Calculated properties

Formula; Space group; Theory; Result
InGa4P2Sb3; Imm2; PET-MAD-S 1.6 (machine-learned potential); "G_Hill 32.86 GPa; VRH Young's modulus 81.98 GPa; Poisson's ratio (Hill) 0.247; Vickers hardness (empirical model) 4.962 GPa; longitudinal wave speed c_L in a polycrystal 4.331 km/s; aggregate shear-wave velocity V_S 2.509 km/s"
C4H8N2O2Se; P-1, No. 2; GW (G0W0 from r²SCAN); calculated E_g 4.97 eV